With r2SCAN+rVV10, we obtain for one H2 molecule in amorphous SiN:H containing 20 at.% hydrogen (modeled as Si44N62H26) (at one cell's lowest site, centred 2.37 Å from the nearest atom of the undisturbed glass, closest contact H to H 2.38 Å, at rest) (remark: the glass is a bond-switching model) a harmonic vibrational frequency of the guest's highest mode with the glass atoms frozen of 4300 cm^-1, a 2nd highest harmonic frequency from the guest-only partial Hessian of 380 cm^-1, a 3rd highest guest harmonic frequency in the frozen-host approximation of 260 cm^-1 and a guest harm. vib. freq. (4th highest, glass fixed) of 170 cm^-1.
With DFT (PBEsol), we obtain for non-polar orthorhombic (Pbcn) HfO2 with Si on 12.5% of the cation sites, with the dopants filling adjacent cation planes in turn, normal to the polar phase's a axis (stress-free, Hf28Si4O64 cell) (remark: not checked against measurements) a total energy difference with respect to the polar Pca2_1 polymorph of 23.8 meV per formula unit.
Calculations on F at the Σ5 (310)[001] symmetric tilt grain boundary in bcc Mo (interstitial, 6.37 solute atoms per nm²) with r2SCAN + Landauer transport (remark: this method missed its lab check on pure metals' clean boundaries; the solute changed the boundary's structure) yield an additional specific resistance due to the solute of 0.803 fΩ m², a RA of 1.47 fΩ m², an electron reflection coefficient R (mean) of 64.3 % and a Landauer conductance divided by cross-sectional area of 0.4380 ×10¹⁵ S/m².
Calculations on the hafnium molybdenum germanide HfMoGe in Pnma (r2SCAN structure, axes b < a < c) with DFT (r2SCAN) yield a Sharvin conductance per unit area through the (111) plane of 0.306 ×10¹⁵ S/m².
Calculations on the initial uptake of tetrakis(dimethylamido)hafnium after the inhibitor 1-hexyne (100 Pa; a full layer wherever it stays) on clean W(110) vs. a-Si3N4 bearing 4.3 NH2/nm² and 4.3 NH/nm² (precursor at 10 Pa) with transition-state theory on r2SCAN+rVV10 (no better than guessing on published processes) (remark: this method missed its lab check on sticking probabilities; first steps on ideal surfaces, not a film's selectivity; one patch of a glass that a learned potential made; the slab has a lower form; this approach missed its lab check on selectivity; uptake on W(110) is rough) yield an orders of magnitude by which uptake on W(110) is faster than on Si3N4 at 150 °C of -56.7, an orders of magnitude by which uptake on W(110) is faster than on Si3N4 at 250 °C of -46.2 and an orders of magnitude by which uptake on W(110) is faster than on Si3N4 at 350 °C of -38.9.
Calculations on a Pt atom (bonded to 8 C) of gaseous trimethyl(methylcyclopentadienyl)platinum (Pt(MeCp)Me3) (isolated molecule) with r2SCAN+rVV10 yield a shortest Pt-C bond distance of 2.06 Å and a max. Pt-C bond distance of 2.35 Å.
Calculations on the bare, unpassivated (-111) surface of the monoclinic polymorph of HfO2 with r2SCAN ΔSCF on r2SCAN+rVV10 geometries (remark: its lab check passed, but had no case like this; its calibration, in a metal, may not carry over) yield a Hf 4f7/2 core-electron binding energy (CEBE) in the slab interior at ~4 Å depth, referred to vacuum and anchored to one measured line of 21.57 eV.
With DFT (r2SCAN), we obtain for an O atom (bonded to 2 Ga and 1 Zn; 3.28 Å from the defect) at an O vacancy (charge 0; the missing O was bonded to 1 In and 2 Ga; nearest metals In at 1.6 Å, Ga at 1.7 Å, Ga at 2.9 Å, In at 3.1 Å and Zn at 3.4 Å) in amorphous In-Ga-Zn-O (In:Ga:Zn = 1:2:1) (remark: such values missed their lab check; a learned potential made the glass; includes a lasting rearrangement of the glass; the sign means little, as η is near 1) a nuclear quadrupole coupling constant C_Q of ¹⁷O of 5.32 MHz and an asymmetry ηQ of the quadrupole coupling tensor of 0.95.
With PBE0-D3(BJ)//ωB97X-D3(BJ), we obtain for F atom elimination from RuO3F upon gas-phase electron capture to leave the RuO3⁻ anion (remark: not checked against measurements) a thermodynamic energy threshold E_thr at 0 K of -0.05 eV.
Calculations on CH3C(CH2)CH3 transfer from adsorbed Ru(CH3C(CH2)CH3)Cl3 to the Al-terminated RuAl(100) surface to leave adsorbed RuCl3 with r2SCAN+rVV10//rev-vdW-DF2 (remark: the same calculation in rev-vdW-DF2 missed its lab check; only an estimate, as no saddle converged) yield a barrier height from the adsorbed reactant to the transition state of 1.32 eV.
With r2SCAN+rVV10, we obtain for Mn_4 cluster on the clean TiN(100) surface (lowest heaped or upright form) a shortest Mn-Mn bond length in the cluster of 2.53 Å, a shortest distance to a surface N atom of 1.94 Å, a Bader charge transfer from the cluster to the support (positive when the cluster loses electrons) of 0.43 e, a Hirshfeld net spin population N↑ − N↓ of the cluster of 8.4 μ_B and an adhesion energy of the cluster to the support, without cluster relaxation energy (positive = attractive) of 5.68 eV.
With a mean-field microkinetic model on r2SCAN+rVV10//rev-vdW-DF2 (worse than guessing on published processes), we obtain for thermal atomic layer deposition of Ru on Ru(0001) using [RuCl2(CO)3]2 and (CH3)2NNH2 (doses: 10 Pa for 2 s then 100 Pa for 10 s, with 5 s purges) (remark: this model missed its lab check; the model has no sink for the precursor's carbon, so any that stays limits growth; unlimited, CVD-like growth from an endless supply of gas; the outcome rests on a by-product's vapour pressure, which is very unsure) a net growth per cycle (GPC) of Ru at 400 °C of 1.5 atoms/nm².